DFT results

| Formula | Space group | System | Theory | Distance from the Pd atom to its nearest neighbour, Te (charge +1) [Å] |
|---|---|---|---|---|
| Mg<sub>3</sub>CdTe<sub>4</sub> | P-43m, #215 | Pd<sub>i</sub>, ordered phase of the alloy | DD-RSH-CAM | 2.68 |